Computed values

We ran AM05 on Ag$_{3}$Al$_{2}$TaTi$_{4}$ (P4mm) and found that its density of states within about 0.2 eV of the Fermi level is 1.056 states/eV per atom.
We ran GGA-PBEsol on AlRbSe$_{2}$ (R$\bar{3}$m) and found that its long-wavelength refractive index (mean over directions) is 2.490.